First-principles data

r2SCAN run on orthorhombic SnGe₂SiO₈ (Imm2, no. 44), P = 12 GPa finished: hole conductivity effective mass (directional harmonic mean) = 1.280 mₑ
r2SCAN run on orthorhombic KScHf₂O₆ (Amm2, no. 38), lattice parameters set to KScTi₂O₆ values finished: hole conductivity effective mass (directional harmonic mean) = 1.580 mₑ
optB86b-vdW run on monoclinic Mg₃Cd₄SeTe₆ (Cm, no. 8) finished: hole conductivity effective mass (directional harmonic mean) = 0.284 mₑ
rev-vdW-DF2 run on In3B5N8 (Pmm2) (remark: doubtful) finished: hole conductivity effective mass (directional harmonic mean) = 0.323 mₑ
revTPSS run on monoclinic NaCrO₂ (C2/m, no. 12) finished: hole conductivity effective mass (directional harmonic mean) = 2.464 mₑ, largest on-site spin moment = 2.748 μB
PBEsol run on tetragonal Pb₂TiSnO₆ (I4mm, no. 107) finished: hole conductivity effective mass (directional harmonic mean) = 0.613 mₑ
PBE run on Pb2OBr2 (Cmmm) finished: hole conductivity effective mass (directional harmonic mean) = 0.616 mₑ
r2SCAN run on tetragonal Sr₂ZrSnO₆ (P4/mbm, no. 127) (remark: doubtful) finished: hole conductivity effective mass (directional harmonic mean) = 2.217 mₑ
PBEsol run on orthorhombic Ga₃Al₂Sb₅ (Imm2, no. 44) finished: hole conductivity effective mass (directional harmonic mean) = 0.081 mₑ
r2SCAN run on PbSb2O6 (P-31m), +2.4% biaxial strain in the (10-10) plane, other dimensions held finished: hole conductivity effective mass (directional harmonic mean) = 0.706 mₑ, E_strain = 11.62 meV per atom, mean in-plane stress (negative in compression) = 4.997 GPa
r2SCAN run on diamond (C), P = 6 GPa finished: hole conductivity effective mass (directional harmonic mean) = 0.320 mₑ; vs experiment: C (diamond, Fd-3m) at ambient pressure: hole mass 1.1 m_e (300 K)
LDA run on trigonal GeBi₃SbTe₇ (P3m1, no. 156) finished: hole conductivity effective mass (directional harmonic mean) = 0.081 mₑ
PBEsol run on α-GeTe (remark: doubtful: the gap is so narrow that the bands may be inverted) finished: hole conductivity effective mass (directional harmonic mean) = 0.121 mₑ; vs experiment: hole mass 0.3 m_e (2e+20 carriers per cm³, density-of-states)
PBEsol run on tetragonal BaPbHf₂O₆ (P4/mmm, no. 123) (remark: doubtful) finished: hole conductivity effective mass (directional harmonic mean) = 1.533 mₑ
GFN1-xTB (tight binding) run on monoclinic ZrTi₃O₈ (P2, no. 3), under uniaxial strain of +1.6% in the [001] direction finished: hole conductivity effective mass (directional harmonic mean) = 1.400 mₑ, E_strain = 1.496 meV per atom, applied uniaxial stress (σ > 0 for tension) = 3.026 GPa
revPBE run on rhombohedral Zn₃InAlO₆ (R3m, no. 160) finished: hole conductivity effective mass (directional harmonic mean) = 0.781 mₑ